Simulation summary

| Crystal | Symmetry | System | Theory | Result |
|---|---|---|---|---|
| Cd2Zn3S5 | R3m | (0001) biaxial strain, ε = +3.6% | GGA-PBEsol | lattice constant a 4.047 Å; lattice constant c 47.27 Å; density 4.320 g/cm³; mean distance to the nearest neighbour 2.379 Å; shortest distance from S to its first shell of neighbours 2.318 Å; longest distance from S to its first shell of neighbours 2.527 Å |
| NbSiC2 | P63mc | at p = 8 GPa | GGA-PBE | lattice constant a 3.183 Å; lattice constant c 10.89 Å; density 5.038 g/cm³; mean distance to the nearest neighbour 1.939 Å; shortest distance from Nb to its first shell of neighbours 2.031 Å; longest distance from Nb to its first shell of neighbours 2.174 Å |
| LaYAl2O6 | I-42m | (001) biaxial strain, ε = -2.4% | GGA-PBEsol | lattice constant a 5.136 Å; lattice constant c 7.687 Å; density 6.188 g/cm³; mean distance to the nearest neighbour 1.979 Å; shortest distance from La to its first shell of neighbours 2.482 Å; longest distance from La to its first shell of neighbours 2.851 Å |
| Sr2LuCr3O8 | P4/mmm | - | PBE+U | lattice constant a 3.889 Å; lattice constant c 11.63 Å |
| TmCrC2 | Pnma | - | GGA-PBE | lattice constant a 5.324 Å; lattice constant b 3.412 Å; lattice constant c 10.08 Å |
| Sc2VCo2Si3 | Cmcm | - | GGA-PBE | lattice constant a 3.901 Å; lattice constant b 9.784 Å; lattice constant c 12.35 Å |
| CdAsTe3 | C2/m | -3% biaxial strain in the (001) plane | PBE+D3(BJ) | lattice constant a 6.801 Å; lattice constant b 11.82 Å; lattice constant c 7.646 Å; density 6.444 g/cm³; mean distance to the nearest neighbour 2.645 Å; shortest distance from As to its first shell of neighbours 2.553 Å |
| Zr4CN3 | Cmmm | +1% uniaxial strain along [001] | GGA-PBE | lattice constant a 6.523 Å; lattice constant b 9.234 Å; lattice constant c 3.305 Å; density 6.990 g/cm³; mean distance to the nearest neighbour 2.304 Å; shortest distance from Zr to its first shell of neighbours 2.292 Å |